Simulation summary

When Ta7Cr in C2/m is calculated with PET-OMat-S (machine-learned potential), the ΔHf is 0.04 eV per atom. When MgZnNa4Si2Se8 in Amm2 (at 2 GPa) is calculated with r²SCAN (remark: doubtful), the hole effective mass mh* harmonically averaged over directions is 1.005 m0. When ScPt₆Ag in P4/mmm, no. 123 (+1.6% isotropic strain within the (001) plane) is calculated with HSE, the DOS within ~0.2 eV of EF is 0.790 states/eV per atom, the E(ε) − E(0) is 6.370 meV per atom and the average in-plane stress (σxx + σyy)/2 (tensile > 0) is 3.565 GPa. When GaAl₃AsSb₃ in P3m1, no. 156 (+2% isotropic strain within the (101̄0) plane) is calculated with GGA-PBEsol (remark: doubtful: the k-mesh, or the interpolation on it, may be too coarse), the DOS within ~0.2 eV of EF is 0.032 states/eV per atom. When In₅AlP₄Sb₂ in P3m1, no. 156 is calculated with r²SCAN+SOC (remark: doubtful: the gap is so narrow that the bands may be crossed or inverted), the theoretical direct gap Eg,dir is 0.087 eV. When wurtz-stannite Cu₂FeSiS₄ (90° spin spiral) is calculated with GGA-PBEsol, the magnetic moment per atom is 0.00 μB per atom. When TiPt₂Se₄Te₂ in Cm, no. 8 (with the lattice vectors of ZrPt₂Se₄Te₂) is calculated with vdW-DF-C09, the DOS within ~0.2 eV of EF is 0.260 states/eV per atom. We ran HSE on Sc₂V₂O₇ in C2/m, no. 12 (ferromagnetic (110) planes stacked antiferromagnetically) and found that its theoretical direct gap Eg,dir is 2.527 eV and its maximum atom-resolved spin moment is 0.898 Bohr magnetons.